Within r²SCAN+rVV10, tetragonal Hf₀.₅Zr₀.₅O₂:Ge (P42/nmc, Ge at 6.25% of cations) (clamped to the polar phase's (111) plane at +1% biaxial strain, in its own lowest orientation, one quasi-random Hf15Zr15Ge2O64 cell) (remark: the tetragonal cell is distorted, and is tetragonal only on average) is found to have an average Born effective charge of Ge of 3.89 e, an average Born effective charge of Hf of 5.26 e, an average Born effective charge of Zr of 5.35 e and an average Born effective charge of O of -2.61 e.